First-principles data

RuAl (Pm-3m), randomly placed Al vacancies, 6.1 per 100 lattice sites, or 12% of the Al sites | PBEsol | smallest nearest-neighbour separation between aluminum atoms: 2.67 angstrom | minimum Al–Ru nearest-neighbor distance: 2.43 angstrom | smallest nearest-neighbour separation between ruthenium atoms: 2.27 angstrom
Mo$_3$Al (Pm$\bar{3}$n, #223), random vacancies on the Mo sublattice, Mo-site fraction 4%, overall site fraction 3.1/100 | PBEsol | smallest nearest-neighbour separation between aluminum atoms: 4.04 angstrom | minimum Al–Mo nearest-neighbor distance: 2.63 angstrom | smallest nearest-neighbour separation between molybdenum atoms: 2.40 angstrom